{"formula": "amorphous GeO2", "case": "reaction Ge-O + H2O → Ge-OH + H-O of one molecule with one Ge-O bond, at one 1.77 Å bond picked for a low transition state and for a low product, with the attacked Ge bonded to 4 O, and the leaving O to 2 Ge at an angle of 114° to the bond, in the product", "xc": "r²SCAN+rVV10", "remark": "a learned potential made the glass", "Bader charge on Ge at the site of attack [e]": 2.50, "leaving O Bader charge [e]": -1.23, "Bader effective charge of the O atom originating from the molecule [e]": -1.25, "net Bader charge on the transferring H [e]": 0.65}